DFT results

r2SCAN+rVV10 predicts that a wurtzite Al<sub>0.67</sub>Sc<sub>0.33</sub>N(0001) thin-film capacitor with its top and bottom Pt(111) electrodes shorted together (8 cation monolayers, zigzag cation ordering, fcc Pt electrodes strained to the film's in-plane lattice, abrupt single-domain, electrode metal of the first plane at the top interface swapped for W, P pointing from the bottom interface toward the top one) (remark: not checked against measurements) has an average out-of-plane polar cation–anion displacement in the bulk of 0.50 angstrom.

r2SCAN+rVV10 predicts that a shorted capacitor of wurtzite Al0.86Sc0.14N (0001) between Ta(111) electrodes (8 cation planes thick, ordered alloy with zigzag chains of the rarer cation, bcc Ta strained to fit the film, abrupt single-domain model) (remark: not checked against measurements) has an average out-of-plane polar cation–anion displacement in the bulk of 0.56 angstrom.

r2SCAN+rVV10 predicts that a wurtzite AlN(0001) thin-film capacitor with its top and bottom Pt(111) electrodes shorted together (8 cation planes thick, fcc Pt strained to fit the film, single domain, with 1/3 O added for each outermost cation at its top interface, polarized away from the top interface) (remark: not checked against measurements) has an average out-of-plane polar cation–anion displacement in the bulk of 0.59 angstrom.